Computed values

Calculations on a C atom (bonded to 3 H and Si; one of 2 alike) of intact adsorbed SiMe2(NMe2)2 on clean (110) surface of NiAl (coverage 1.08 per nm²) with r2SCAN ΔSCF on r2SCAN+rVV10 geometries (remark: not checked against measurements; the hole is probably overscreened in this small cell) yield a C 1s CLS (reference: C bonded to 3 H and Si in gaseous BDMADMS, adsorbate-free surface WF added) of 0.24 eV and a final-state (screening) part of the C 1s shift (relative to C bonded to 3 H and Si in gaseous SiMe2(NMe2)2, after adding the adsorbate-free surface's work function) of -1.77 eV.